Task: estimate the r2SCAN on HSE06 geometries result for the carbon–germanium complex (C_{Si}–Ge_{Si}) in beta-Si3N4 (P6_3/m) (charge -1, spin 1/2, about C1 symmetry, nucleus: Si with 4 N at 1.72 to 1.74 Å, 2.49 Å from the atom with the most spin).
Answer: atomic spin population (Voronoi partitioning) 0.033 electrons

Task: estimate the r2SCAN on HSE06 geometries result for the strontium–tungsten complex (Sr_{Hf}–W_{Hf}) in monoclinic HfO2 (charge +1, spin 1/2, about C1 symmetry, nucleus: Hf with 7 O at 2.02 to 2.24 Å, 3.08 Å from the atom with the most spin) (remark: this charge is never the stable one).
Answer: atomic spin population (Voronoi partitioning) -0.005 electrons

Q: What does DD-PBE0 on HSE06 geometries give for a nickel atom occupying a silicon lattice site in sinoite (Si2N2O) (charge +1, spin 5/2, about C1 symmetry, nucleus: Ni with 1 O at 1.75 Å and 3 N at 1.85 to 1.89 Å, part of the defect and with the most spin)?
A: The atomic spin population (Voronoi partitioning) is 1.999 electrons.

Task: estimate the r2SCAN on HSE06 geometries result for Zr on La's site next to interstitial H in hexagonal La2O3 (P-3m1) (charge +1, spin 1/2, about C1 symmetry, nucleus: La with 7 O at 2.33 to 2.87 Å and 1 H at 2.69 Å, 2.69 Å from the atom with the most spin) (remark: this charge is never the stable one).
Answer: atomic spin population (Voronoi partitioning) 0.035 electrons

Task: estimate the hybrid DFT (HSE06) result for the fluorine–yttrium complex (F_{O}–Y_{Hf}) in hafnium zirconium oxide (HfZrO4) (Pc) (polar orthorhombic phase, Hf and Zr in alternate (001) planes, charge +1, spin 1/2, on the O site with 2 Hf and 1 Zr at a mean 2.11 Å, about C1 symmetry, nucleus: Hf with 7 O at 2.00 to 2.25 Å, 3.13 Å from the atom with the most spin) (remark: a lower, rearranged state exists).
Answer: atomic spin population (Voronoi partitioning) -0.006 electrons and d contribution to the site's PAW-sphere spin magnetisation -0.005 electrons

Task: estimate the DD-PBE0 on HSE06 geometries result for the indium–selenium complex (In_{Si}–Se_{Si}) in c-Si (charge 0, spin 1/2, about C3v symmetry, nucleus: Se with 3 Si at 2.48 Å and 1 In at 2.74 Å, part of the defect, 2.48 Å from the atom with the most spin) (remark: probably depends on the cell's size).
Answer: atomic spin population (Voronoi partitioning) 0.037 electrons

Task: estimate the PBEsol on HSE06 geometries result for La on Al's site next to Zr on Al's site in alpha-Al2O3 (R-3c) (charge -1, spin 1, about C1 symmetry, nucleus: La with 8 O at 2.16 to 3.06 Å, part of the defect, 2.79 Å from the atom with the most spin).
Answer: atomic spin population (Voronoi partitioning) 0.332 electrons

Task: estimate the r2SCAN on HSE06 geometries result for the yttrium–hydrogen complex (Y_{Zr}–H_{i}) in monoclinic ZrO2 (P2_1/c) (charge +1, spin 1/2, about C1 symmetry, nucleus: Y with 7 O at 2.16 to 2.47 Å, part of the defect, 2.47 Å from the atom with the most spin) (remark: a lower, rearranged state exists).
Answer: atomic spin population (Voronoi partitioning) 0.005 electrons

Q: What does DD-PBE0 on HSE06 geometries give for the gallium–scandium complex (Ga_{Si}–Sc_{Si}) in 4H-SiC (P6_3mc) (4H polytype, charge -1, spin 1/2, on the hexagonal site of Si and the quasi-cubic site of Si, about Cs symmetry, nucleus: Si with 4 C at 1.83 to 1.88 Å, 1.83 Å from the atom with the most spin, mean of 2 alike)?
A: The atomic spin population (Voronoi partitioning) is 0.004 electrons.

Task: estimate the hybrid DFT (HSE06) result for a gold atom occupying a gallium lattice site in zinc-blende GaAs (F-43m) (charge 0, spin 1, about C3v symmetry, nucleus: Au with 4 As at 2.47 to 2.53 Å, part of the defect and with the most spin) (remark: the ground state is unsure; sensitive to the k-mesh).
Answer: atomic spin population (Voronoi partitioning) 0.331 electrons, spin-up minus spin-down s occupation in the atom's PAW sphere -0.008 electrons, p contribution to the site's PAW-sphere spin magnetisation 0.078 electrons and d contribution to the site's PAW-sphere spin magnetisation 0.190 electrons

Q: What does PBEsol on HSE06 geometries give for a silver atom occupying a magnesium lattice site in magnesium oxide (MgO) (Fm-3m) (charge +2, spin 1/2, about D4h symmetry, nucleus: Mg with 6 O at 2.05 to 2.17 Å, 3.03 Å from the atom with the most spin, mean of 8 alike)?
A: The atomic spin population (Voronoi partitioning) is -0.002 electrons.

Q: What does hybrid DFT (HSE06) give for a vanadium atom occupying a silicon lattice site in zinc-blende SiGe (F-43m) (an ordered alloy, charge -1, spin 1, about Td symmetry, nucleus: Si with 4 Ge at 2.39 to 2.40 Å, 7.87 Å from the atom with the most spin, mean of 12 alike)?
A: The atomic spin population (Voronoi partitioning) is -0.003 electrons and the p contribution to the site's PAW-sphere spin magnetisation is -0.001 electrons.